When Au substituting for Ir in V2Ru3Ir3 in P-6m2 (1 in 9) is calculated with DFT-r2SCAN, the substitutional energy is 1.27 eV.
When CaMgIn(100) surface in P4/nmm (t_film = 13.3 Å) is calculated with MACE-MPA-0 (machine-learned potential), the γ_surf is 0.67 J/m².